DFT results

NbO3Sr in I4/mcm, tetragonal; DFT-r2SCAN; imaginary part of the dielectric constant due to interband transitions at 3 eV 0.56; imaginary part of the dielectric constant due to interband transitions at 5 eV 1.3
AgBaIn2 in R-3m, rhombohedral; DFT-r2SCAN; imaginary part of the dielectric constant due to interband transitions at 3 eV 13; imaginary part of the dielectric constant due to interband transitions at 5 eV 3.9
Ca2Ga4La in Immm, orthorhombic; DFT-r2SCAN; imaginary part of the dielectric constant due to interband transitions at 0.5 eV 19; imaginary part of the dielectric constant due to interband transitions at 0.75 eV 24; imaginary part of the dielectric constant due to interband transitions at 1 eV 24; imaginary part of the dielectric constant due to interband transitions at 1.25 eV 17; imaginary part of the dielectric constant due to interband transitions at 1.5 eV 19; imaginary part of the dielectric constant due to interband transitions at 2 eV 17
Ir3Si4Y2Zn in P-4m2, tetragonal; DFT-r2SCAN; imaginary part of the dielectric constant due to interband transitions at 0.5 eV 79; imaginary part of the dielectric constant due to interband transitions at 0.75 eV 55; imaginary part of the dielectric constant due to interband transitions at 1 eV 34; imaginary part of the dielectric constant due to interband transitions at 1.25 eV 26; imaginary part of the dielectric constant due to interband transitions at 1.5 eV 22; imaginary part of the dielectric constant due to interband transitions at 2 eV 13
Hf6Ni16Si7 in Fm-3m, cubic; DFT-r2SCAN; imaginary part of the dielectric constant due to interband transitions at 0.5 eV 104; imaginary part of the dielectric constant due to interband transitions at 0.75 eV 56; imaginary part of the dielectric constant due to interband transitions at 1 eV 44; imaginary part of the dielectric constant due to interband transitions at 1.25 eV 21; imaginary part of the dielectric constant due to interband transitions at 1.5 eV 19; imaginary part of the dielectric constant due to interband transitions at 2 eV 25
AgPd5S in P4/mmm, tetragonal; DFT-r2SCAN; imaginary part of the dielectric constant due to interband transitions at 0.5 eV 39; imaginary part of the dielectric constant due to interband transitions at 0.75 eV 52; imaginary part of the dielectric constant due to interband transitions at 1 eV 55; imaginary part of the dielectric constant due to interband transitions at 1.25 eV 32; imaginary part of the dielectric constant due to interband transitions at 1.5 eV 26; imaginary part of the dielectric constant due to interband transitions at 2 eV 16
Ge3RuY3 in C2/m, monoclinic; DFT-r2SCAN; imaginary part of the dielectric constant due to interband transitions at 3 eV 13; imaginary part of the dielectric constant due to interband transitions at 5 eV 10
AgErMg in P-62m, hexagonal; DFT-r2SCAN; imaginary part of the dielectric constant due to interband transitions at 3 eV 6.8; imaginary part of the dielectric constant due to interband transitions at 5 eV 5.3
RuZn2Ga in P21/m; DFT-r2SCAN; imaginary part of the dielectric constant due to interband transitions at 3 eV 13; imaginary part of the dielectric constant due to interband transitions at 5 eV 15
Cu2IrO6 in Pnnm, orthorhombic; DFT-r2SCAN; imaginary part of the dielectric constant due to interband transitions at 0.5 eV 30; imaginary part of the dielectric constant due to interband transitions at 0.75 eV 26; imaginary part of the dielectric constant due to interband transitions at 1 eV 34; imaginary part of the dielectric constant due to interband transitions at 1.25 eV 29; imaginary part of the dielectric constant due to interband transitions at 1.5 eV 21; imaginary part of the dielectric constant due to interband transitions at 2 eV 18
TaPdCu in P-6m2; DFT-r2SCAN; imaginary part of the dielectric constant due to interband transitions at 0.5 eV 38; imaginary part of the dielectric constant due to interband transitions at 0.75 eV 28; imaginary part of the dielectric constant due to interband transitions at 1 eV 22; imaginary part of the dielectric constant due to interband transitions at 1.25 eV 21; imaginary part of the dielectric constant due to interband transitions at 1.5 eV 18; imaginary part of the dielectric constant due to interband transitions at 2 eV 25
Ir5Sc2Si2Zn in P4/mbm, tetragonal; DFT-r2SCAN; imaginary part of the dielectric constant due to interband transitions at 3 eV 14; imaginary part of the dielectric constant due to interband transitions at 5 eV 10
Cu2FeNi5 in I4/mmm, tetragonal; DFT-r2SCAN; imaginary part of the dielectric constant due to interband transitions at 3 eV 11; imaginary part of the dielectric constant due to interband transitions at 5 eV 5.0
Fe6GaN2Ni in Fm-3m, cubic; DFT-r2SCAN; imaginary part of the dielectric constant due to interband transitions at 3 eV 14; imaginary part of the dielectric constant due to interband transitions at 5 eV 10
AgHfNZr2 in P4/mmm, tetragonal; DFT-r2SCAN; imaginary part of the dielectric constant due to interband transitions at 0.5 eV 1.7; imaginary part of the dielectric constant due to interband transitions at 0.75 eV 13; imaginary part of the dielectric constant due to interband transitions at 1 eV 27; imaginary part of the dielectric constant due to interband transitions at 1.25 eV 22; imaginary part of the dielectric constant due to interband transitions at 1.5 eV 20; imaginary part of the dielectric constant due to interband transitions at 2 eV 20
AlSe2Y4 in Cmcm, orthorhombic; r²SCAN+rVV10; imaginary part of the dielectric constant due to interband transitions at 0.5 eV 46; imaginary part of the dielectric constant due to interband transitions at 0.75 eV 32; imaginary part of the dielectric constant due to interband transitions at 1 eV 17; imaginary part of the dielectric constant due to interband transitions at 1.25 eV 16; imaginary part of the dielectric constant due to interband transitions at 1.5 eV 14; imaginary part of the dielectric constant due to interband transitions at 2 eV 13